| Compound | Space group | System | Method | net magnetic moment μ [Bohr magnetons per atom] |
|---|---|---|---|---|
| B2 CoSi | - | applied [001]–[110] shear of +2.25% | r2SCAN meta-GGA | 0.5 |
| Ti2MoNi | Fm-3m | on the lattice of Ti2MoAl | AM05 | 0.0 |